Calculated properties

At the r²SCAN level, an O atom (bonded to 2 In and 1 Zn; 3.18 Å from the defect) at an O vacancy holding one H (charge +1; as H on metal; the missing O was bonded to 4 Zn; nearest metals Zn at 1.9 Å, Zn at 2.1 Å, Zn at 2.4 Å, Zn at 2.8 Å and Zn at 2.9 Å) in In-Ga-Zn oxide (amorphous, 1:1:4 metal atomic ratio) (remark: not checked against measurements; a learned potential made the glass; without the cell's charged background, about 0.2 eV higher per unit of positive charge; with the core hole its sign may differ) shows an initial-state contribution to the O 1s binding energy shift from the average over O atoms in the defect-free film of 0.11 eV and an O 1s binding energy shift in the initial-state approximation, relative to the same atom without the defect of -0.22 eV. At the r²SCAN level, an O atom (bonded to 3 In and 1 Zn; 3.17 Å from the defect) at interstitial H (charge -1; as a hydroxyl; nearest metals Zn at 2.5 Å, In at 2.7 Å, In at 2.8 Å, Ga at 2.9 Å and Zn at 2.9 Å) in In-Ga-Zn oxide (amorphous, 2:2:1 metal atomic ratio) (remark: not checked against measurements; a learned potential made the glass; it may ionize in a larger cell; metals trap two of the electrons, and in HSE06 such forms are almost never as stable as charge +1; includes a lasting rearrangement of the glass; without the cell's charged background, about 0.2 eV higher per unit of positive charge; with the core hole its sign may differ) shows an initial-state contribution to the O 1s binding energy shift from the average over O atoms in the defect-free film of 0.53 eV and an O 1s binding energy shift in the initial-state approximation, relative to the same atom without the defect of 0.57 eV. At the r²SCAN level, an O atom (bonded to 1 In, 1 Ga and 2 Zn; 2.49 Å from the defect) at an O vacancy holding one H (charge -1; as H on metal; the missing O was bonded to 2 In and 2 Zn; nearest metals Zn at 1.6 Å, Zn at 2.2 Å, In at 2.3 Å, In at 2.6 Å and Zn at 3.1 Å) in amorphous InGaZnO$_{4}$ (remark: not checked against measurements; a learned potential made the glass; it may ionize in a larger cell; metals trap two of the electrons, and in HSE06 such forms are almost never as stable as charge +1; includes a lasting rearrangement of the glass; without the cell's charged background, about 0.2 eV higher per unit of positive charge; with the core hole its sign may differ) shows an initial-state contribution to the O 1s binding energy shift from the average over O atoms in the defect-free film of 0.42 eV and an O 1s binding energy shift in the initial-state approximation, relative to the same atom without the defect of 0.15 eV. At the r²SCAN level, an O atom (neighbours Zn at 1.99 Å (which has 4 O), Zn at 2.07 Å (5 O), In at 2.13 Å (4 O), In at 2.16 Å (4 O); 2.43 Å from the defect) at an O vacancy (charge 0; the missing O was bonded to 4 In; nearest metals In at 2.0 Å, In at 2.0 Å, In at 2.5 Å, In at 3.0 Å and Zn at 3.4 Å) in In-Ga-Zn oxide (amorphous, 10:1:1 metal atomic ratio) (remark: not checked against measurements; a learned potential made the glass; it may ionize in a larger cell; with the core hole its sign may differ) shows an initial-state contribution to the O 1s binding energy shift from the average over O atoms in the defect-free film of 0.55 eV and an O 1s binding energy shift in the initial-state approximation, relative to the same atom without the defect of 0.37 eV. According to r²SCAN, an O atom (bonded to 1 In, 1 Ga and 1 Zn; 3.36 Å from the defect) at an O vacancy holding one H (charge -1; as H on metal; the missing O was bonded to 1 In, 2 Ga and 1 Zn; nearest metals Ga at 1.7 Å, Ga at 1.7 Å, Zn at 1.9 Å, In at 2.6 Å and Ga at 3.2 Å) in In-Ga-Zn oxide (amorphous, 1:3:6 metal atomic ratio) (remark: not checked against measurements; a learned potential made the glass; metals trap two of the electrons, and in HSE06 such forms are almost never as stable as charge +1; without the cell's charged background, about 0.2 eV higher per unit of positive charge; with the core hole its sign may differ) has an initial-state contribution to the O 1s binding energy shift from the average over O atoms in the defect-free film of -0.55 eV and an O 1s binding energy shift in the initial-state approximation, relative to the same atom without the defect of -0.26 eV. At the r²SCAN level, an O atom (bonded to 3 In; 3.28 Å from the defect) at an O vacancy holding two H (charge +2; as one H on metal and a hydroxyl; the missing O was bonded to 3 In and 1 Zn; nearest metals Zn at 1.9 Å, In at 2.0 Å, In at 2.3 Å, In at 2.9 Å and Zn at 3.7 Å) in amorphous In-Ga-Zn oxide (In:Ga:Zn = 1:1:2) (remark: not checked against measurements; a learned potential made the glass; without the cell's charged background, about 0.2 eV higher per unit of positive charge; with the core hole its sign may differ) shows an initial-state contribution to the O 1s binding energy shift from the average over O atoms in the defect-free film of -0.07 eV and an O 1s binding energy shift in the initial-state approximation, relative to the same atom without the defect of 0.21 eV. According to r²SCAN, an O atom (bonded to 4 Ga; 3.07 Å from the defect) at an O vacancy (charge 0; the missing O was bonded to 1 Ga and 2 Zn; nearest metals Ga at 1.4 Å, Zn at 1.6 Å, Zn at 2.2 Å, Ga at 3.1 Å and Ga at 3.5 Å) in amorphous oxide of Ga and Zn in the atomic ratio 1:1 (remark: not checked against measurements; a learned potential made the glass; with the core hole its sign may differ) has an initial-state contribution to the O 1s binding energy shift from the average over O atoms in the defect-free film of 0.29 eV and an O 1s binding energy shift in the initial-state approximation, relative to the same atom without the defect of -0.22 eV. According to r²SCAN, an O atom (bonded to 2 In and 1 Ga; 3.12 Å from the defect) at interstitial H (charge -1; as H on metal; nearest metals Ga at 1.6 Å, Ga at 2.0 Å, Ga at 2.8 Å, In at 3.2 Å and In at 3.2 Å) in amorphous In-Ga oxide (In:Ga = 1:1) (remark: not checked against measurements; a learned potential made the glass; usually not the lowest form at this charge; without the cell's charged background, about 0.2 eV higher per unit of positive charge; with the core hole its sign may differ) has an initial-state contribution to the O 1s binding energy shift from the average over O atoms in the defect-free film of -0.42 eV and an O 1s binding energy shift in the initial-state approximation, relative to the same atom without the defect of 0.03 eV.